Computed values

We ran r2SCAN with independent particles and HSE06's gap on KInO2 (potassium indium oxide) (space group R-3m, No. 166) (gap: HSE06, wavelength: 589, thickness: 500) and found that its polarization anisotropy of the absorption onset is 0.03 eV, its linear absorption coefficient at a wavelength of 589 nm is 0.00 per μm, its theoretical maximum solar cell efficiency for a film 500 nm thick is 0.0 %, its electronic contribution to the relative permittivity at the independent-particle level is 3.48 and its constringence is 30.5.